Computed values

When tetragonal Fe2Si3 in P4/mmm is calculated with r²SCAN+rVV10, the ΔHf is -0.27 eV per atom.

We ran r²SCAN+rVV10 on orthorhombic CuTaS3 in Pnma and found that its ΔHf is -0.87 eV per atom.

When Nb2CS MAX phase is calculated with r²SCAN+rVV10, the ΔHf is -0.97 eV per atom.

When hexagonal YRhIn in P-62m is calculated with r²SCAN+rVV10, the ΔHf is -0.83 eV per atom.